Computed values

Formula  System  Functional  Remark  Result
a free-standing (100) film of 6 cation layers cut from polar orthorhombic (Pca21) HfO2  polar axis c, in-plane lattice relaxed, with areas as cut, bare  r2SCAN+rVV10  not checked against measurements; the film left that phase as it relaxed, and what it became depends on the search; the k-mesh can miss a band edge  ionisation energy (mean of both faces) 8.49 eV; electron affinity (mean of both faces) 3.80 eV; calculated band gap (counting any surface states) 4.69 eV
free-standing (001) slab of polar orthorhombic (Pca21) Hf₀.₅Zr₀.₅O₂ with 6 cation layers  polar axis c, Hf and Zr in alternate planes, at -3% biaxial strain, with 1 × (OH⁻ added on the positive face and H⁺ added on the negative face) per 25 Å² cell  HSE06 on r2SCAN+rVV10 geometries  not checked against measurements; sensitive to the arrangement of H; the k-mesh can miss a band edge  ionisation energy (polarization's positive face) 6.81 eV; ionisation energy (polarization's negative face) 7.40 eV; electron affinity (polarization's positive face) 2.38 eV; electron affinity (polarization's negative face) 2.97 eV; calculated band gap (counting any surface states) 4.43 eV